Calculated properties

Formula & Space group & Functional & Result \\
\hline
tetragonal La3Ge6N11 & P4bm & DFT (r2SCAN) & conduction-band density-of-states effective mass 1.9 m₀; effective density of states in the conduction band at 300 K 6.4e+19 cm^-3; splitting between the lowest and second-lowest conduction bands 0.01 eV; hole effective mass m_h* 2.5 m₀; density-of-states mass m_d* for holes 2.3 m₀; valence band effective density of states N_v at 300 K 8.8e+19 cm^-3 \\
tetragonal ordered Sr0.5Ca1.5MnO4 & P4mm & r2SCAN+U & conduction-band density-of-states effective mass 1.3 m₀; effective density of states in the conduction band at 300 K 3.8e+19 cm^-3; energy distance to the next-lowest conduction band with the same spin orientation 0.01 eV; hole effective mass m_h* 1.8 m₀; density-of-states mass m_d* for holes 3.3 m₀; valence band effective density of states N_v at 300 K 1.5e+20 cm^-3 \\
monoclinic MgV2(PO4)2 & C2/c & r2SCAN+U & conduction-band density-of-states effective mass 1.5 m₀; effective density of states in the conduction band at 300 K 4.5e+19 cm^-3; energy distance to the next-lowest conduction band with the same spin orientation 0.00 eV; density-of-states mass m_d* for holes 20 m₀; valence band effective density of states N_v at 300 K 2.2e+21 cm^-3; energy offset ΔE to the next same-spin valence band 0.00 eV \\
rhombohedral ordered BaZr0.25Ti0.75O3 & R-3m & DFT (r2SCAN) & conduction-band density-of-states effective mass 0.83 m₀; effective density of states in the conduction band at 300 K 1.9e+19 cm^-3; splitting between the lowest and second-lowest conduction bands 0.28 eV; hole effective mass m_h* 3.4 m₀; density-of-states mass m_d* for holes 3.3 m₀; valence band effective density of states N_v at 300 K 1.5e+20 cm^-3 \\
LiTaO3 & R-3c & DFT (r2SCAN) & conduction-band density-of-states effective mass 2.7 m₀; effective density of states in the conduction band at 300 K 1.1e+20 cm^-3; splitting between the lowest and second-lowest conduction bands 0.00 eV; hole effective mass m_h* 2.6 m₀; density-of-states mass m_d* for holes 8.0 m₀; valence band effective density of states N_v at 300 K 5.7e+20 cm^-3 \\
monoclinic Rb2ReCl4F2 & C2/m & r2SCAN+rVV10 & conduction-band density-of-states effective mass 21 m₀; effective density of states in the conduction band at 300 K 2.4e+21 cm^-3; energy distance to the next-lowest conduction band with the same spin orientation 0.52 eV; hole effective mass m_h* 7.2 m₀; density-of-states mass m_d* for holes 11 m₀; valence band effective density of states N_v at 300 K 8.6e+20 cm^-3 \\
monoclinic Na2SrUBr8 & P2/m & r2SCAN+U & conduction-band density-of-states effective mass 7.5 m₀; effective density of states in the conduction band at 300 K 5.2e+20 cm^-3; energy distance to the next-lowest conduction band with the same spin orientation 0.00 eV; energy separation to the opposite-spin conduction band minimum 1.01 eV; hole effective mass m_h* 7.8 m₀; density-of-states mass m_d* for holes 4.2 m₀ \\
Nb2Ir2InBi & I-42d & DFT (r2SCAN) & conduction-band density-of-states effective mass 0.49 m₀; effective density of states in the conduction band at 300 K 8.7e+18 cm^-3; splitting between the lowest and second-lowest conduction bands 0.00 eV; hole effective mass m_h* 0.46 m₀; density-of-states mass m_d* for holes 0.78 m₀; valence band effective density of states N_v at 300 K 1.7e+19 cm^-3 \\